Simulation summary

| Compound | Symmetry | Case | Theory | Remark | Result |
|---|---|---|---|---|---|
| the aqueous half-reaction [Te(OH)6] + 2 e⁻ ⇌ [TeO3]²⁻ + 3 H2O | - | - | PBE0-D3(BJ)/SMD//B3LYP-D4 with no outer waters and a literature proton hydration energy | the same calculation in ωB97M-V/SMD missed its lab check; the method's mean absolute error on like measurements is 0.38 V | standard electrode potential relative to the standard hydrogen electrode (SHE) 0.17 V |
| O dangling bond (backed by one Ge) with added H near the interface of GeO2 on Ge(001) | - | 5.0 Å into the amorphous GeO2 from interface 2 | HSE06 | one site in one model; a lower structure may be missing; not checked against measurements | reaction energy ΔE for passivation with a reservoir of H$_2$ molecules (Fermi level in the middle of the germanium band gap, negative when exothermic) -2.71 eV |
| the aqueous cleavage of the Si-Si bond of SiH2F-SiH3 (a cluster model of silicon) by water (helped by NH3) | - | 3 further explicit waters, etchant at 1 mol/L, associative path | r2SCAN-D4/SMD//B3LYP-D4 | this method missed its lab check | relative Gibbs energy of the pre-reactive complex (25 °C, separated reactants as zero) 26.5 kJ mol⁻¹; ΔG$_{TS1}$ vs. isolated reactants (Si–O bond making plus 2 H transfers, T = 25 °C) 28.4 kJ mol⁻¹; relative free energy ΔG of the adduct IM1 at 25 °C (separated reactants taken as zero) 12.1 kJ mol⁻¹; ΔG(TS2, Si–Si cleavage) vs. separated reactants at 25 °C 36.7 kJ mol⁻¹; Gibbs energy of the 2nd intermediate with respect to the infinitely separated reactants at 25 °C (bond ruptured, new group attached to the centre) 20.8 kJ mol⁻¹; product-complex free energy at 25 °C, referenced to the free reactants -99.4 kJ mol⁻¹ |
| iridium monosilicide (IrSi) | Pnma | neutral Si-site vacancy (V$_{Si}$), rich limits set by the pure elements or spontaneous vacancies, ignoring other compounds | r²SCAN | not checked against measurements | formation energy under Ir-rich conditions 2.06 eV; formation energy under Si-rich conditions 3.52 eV |
| cubic SrTiO3 (Pm-3m) with Nb on 12.5% of the Ti sites (2.1×10²¹ cm⁻³) | - | periodic array of neutral dopants, at the undoped r2SCAN lattice, no spin-orbit coupling | TASK on r2SCAN geometries | not checked against measurements; forms that distort the whole host were lower | Fermi level position above the CBM (pristine host, same electron density, compensating jellium) 0.210 eV |
| [TaO(C$_2$H$_4$NO$_2$)(OH)$_3$]- (solvent: water) | - | distorted octahedral, singlet, ligand bound by 1 O on N and 1 carbonyl O, protonated at amide N; ligand, in any protonation state: acetohydroxamate | B3LYP-D4/C-PCM with no outer waters | - | bond length from Ta to the ligand's O on N 2.118 Å; Ta–ligand carbonyl O bond length 2.326 Å; Ta–O(oxido) bond length 1.788 Å; d$_{min}$(Ta–OH) 2.003 Å; Ta–OH bond length (max) 2.010 Å |
| T-phase (P42/nmc) HfO$_2$ (101) film with 6 layers of metal ions and vacuum on both sides | - | indexed on a 3.6 × 3.6 × 5.2 Å cell, with 2 H2O taken up on each face, doped with 2 Al for Hf and 1 O vacancy per 45 Å² cell, dopants in the outermost cation layer at the face with the lower vacuum level before doping | r2SCAN+rVV10 | not checked against measurements; includes the doped film's leaving its phase | E$_{sol}$ (α-Al2O3 and m-HfO$_2$ references) 0.078 eV per Al |
| hydroxylated alpha-Al$_2$O$_3$ (0001) carrying 15.3 × 10¹⁴ bridging OH/cm² | - | band of the C-C stretch of CH3 bonded to C (mixed with the C-C stretch of C bonded to three C and Ru; skeletal bend at Ru bonded to six C and O; the lower in wavenumber of 2 such; one mode per cell) at the reacting site after the step Ru(dmbd)(CO)3 → Ru(dmbd)(CO)2* + CO (dmbd = 2,3-dimethylbutadiene), 1.4 nm² cell | rev-vdW-DF2 | such values missed their lab check in r2SCAN+rVV10; the product may have lower forms | harmonic frequency ω 720 1/cm |
| pre-reaction complex of the gas-phase protolysis MoOCl$_2$F$_2$ + HF → MoOClF$_3$ + HCl | - | singlet | r2SCAN-D4//ωB97X-D3(BJ) | not checked against measurements | ΔH_298 with respect to the isolated reactants -31.1 kJ mol⁻¹ |
| bare In0.5Ga0.5As(110) | - | etch step NF3(g) → F (on 1 In) + NF2 (on 1 As) (NF3 breaking its N-F bond), 1.46 nm² cell | HSE06-D3(BJ)//r2SCAN+rVV10 | not checked against measurements; the alloy is an ordered stand-in | E$_{act}$ (adsorbed reactants → TS) 0.32 eV; transition-state energy relative to the separated reactants 0.17 eV; backward barrier 1.83 eV; effective barrier (largest energy rise from an earlier to a later state along the pathway) 0.32 eV |
| Sn substituting for Al at the Σ3 (111)[1-10] symmetric tilt grain boundary in CsCl-type RuAl | - | one solute atom per 0.62 nm² | r²SCAN | not checked against measurements; the fracture surfaces are metastable | Rice-Wang ΔW$_{sep}$ per solute, most favorable free-surface site on either side of the fracture (< 0 embrittling) -1.32 eV; areal change in separation energy caused by the solute, for the most favorable site on either fracture surface -0.34 J/m2; free-surface segregation energy ΔE$_{seg}$^FS in RuAl, relative to the solute on a substitutional bulk site, for the most stable site on either fracture surface (negative = segregation favored) -1.61 eV |
| RhCp-covered Rh (100) surface | - | 1.82 nm² cell | optB88-vdW//rev-vdW-DF2 | not checked against measurements; at best metastable in rev-vdW-DF2; lies above a mixture of thinner and denser layers in rev-vdW-DF2 | average formation energy per adsorbate at a coverage of 5.0 nm⁻², relative to bulk Rh and gas-phase CH$_4$ and H$_2$ 5.21 eV |